Calculated properties

compound  space group  case  theory  remark  result
BaPbSn2F8  No. 44  -  WC  -  hole effective mass (harmonic mean over directions) 2.245 m_e
ReRh2  No. 63  at 5 GPa  r2SCAN  -  DOS near EF (about ±0.2 eV) 0.591 states/eV per atom
YRh2Ga3  No. 191  -  AM05  -  DOS near EF (about ±0.2 eV) 0.560 states/eV per atom
Ba2Sr3Pd  No. 71  (001) plane strained biaxially by -1.6%  HSE06  without LO-TO splitting  ω_max(Γ) 139 1/cm
CdSiBr6  No. 148  -  r2SCAN+D3(BJ)-ATM  doubtful  hole effective mass (harmonic mean over directions) 1.263 m_e
NiMnCr4Se8  No. 216  -  LDA  doubtful  DOS near EF (about ±0.4 eV) 0.461 states/eV per atom; spin polarization near EF 61.03 %; maximum spin magnetic moment on a single atom 3.831 μB
GaAlInB2N5  Cm  -  LDA  -  E_form -0.86 eV per atom
ZrS2  No. 166  at 0.5 GPa  r2SCAN+D3(BJ)  -  relative change in volume ΔV/V0 -1.572 %
TiAu2Ga  No. 225  -  PET-OMAD-S (machine-learned potential)  without LO-TO splitting  ω_max(Γ) 166 1/cm
MgCd2Zn2O5  Imm2  -  WC  -  electron effective mass m* 0.12 m_e
CrFePt2  No. 119  -  HSE06  -  E_form -0.44 eV per atom
FePt3B2  Fmm2  -  PET-OMat-S (machine-learned potential)  -  cell volume per atom 11.8 A^3/atom
ScCu3Ga2O6  No. 164  -  PBEsol  doubtful  hole effective mass (harmonic mean over directions) 8.770 m_e
CaNi2PdZn2  No. 164  -  HSE03  -  calculated band gap 0.00 eV
LiTaSe3  No. 161  -  r2SCAN  doubtful: the cells may differ in a second way, such as a distortion that only some of them made, so their differences needn't come from the stated change  static dielectric constant 39.8
LaNaOS  No. 129  -  optB88-vdW  -  lowest zone-centre optic mode frequency (negative when imaginary) 70.59 1/cm